{"formula": "RhPd4Ni4", "sg": "I4/mmm", "case": "(110) surface, 22.4 Å film", "xc": "optPBE-vdW", "work function Φ [eV]": 5.16}